Simulation summary

Q: What does HSE06 (partly with r²SCAN force constants) + T-matrix and Boltzmann transport give for the Ca(Si) defect in 4H-silicon carbide (4H, Si(k) site, charge state +1, 3 unpaired electrons, free-carrier scattering neglected, directionally averaged) (remark: the same calculation in r2SCAN missed its lab check on dopants that give free carriers; the defect's scattering is probably a little low; leaves out scattering by the defect's spin or reorientation; rough, as it's largely extrapolated to long waves; from a small supercell, whose images affect the defect strongly)?
A: The phononic thermal conductivity at 300 K with 1 × 10²¹ defects per cubic centimetre is 53.0 W/m-K.

Q: What does PBEsol (partly with r²SCAN force constants) + T-matrix and Boltzmann transport give for the Mg(Al) defect in AlN (aluminum nitride) (q = -1, defect density 1×10²⁰ cm⁻³, without phonon-carrier scattering, orientational average) (remark: the same calculation in r2SCAN missed its lab check on dopants that give free carriers; the defect's scattering is probably a little low)?
A: The κL (300 K, defect IFC perturbation only) is 242 W/m-K.